Calculated properties

lithium antimonide (Li3Sb) in No. 225, +1% axial strain in the [111] direction | r²SCAN | strain energy per atom: 0.418 meV per atom | uniaxial stress (tension positive): 0.996 GPa